Calculated properties

crystal & space group & functional & ΔE$_{f}$ [eV per atom] \\
\hline
LaTeF & P4/nmm & r²SCAN & -3.0 \\